Simulation summary

O vacancy with 2 N in place of 2 O beside it near the interface of amorphous Al2O3 on ZnO(11-20), distance from interface 1 into the amorphous Al₂O₃: 0.5 Å | HISS (remark: one site in one model; shallow levels aren't counted; a nearby site is lower; a lower state of another sort isn't counted) | stable charge with the Fermi level at the VBM of ZnO 2 e | stable charge with the Fermi level at the CBM of ZnO 0.00 e